Simulation summary

| compound | space group | functional | unit-cell parameter a [angstrom] | lattice parameter c [angstrom] |
|---|---|---|---|---|
| trigonal Nb₃VN₄ | #156 | r2SCAN | 3.139 | 11.69 |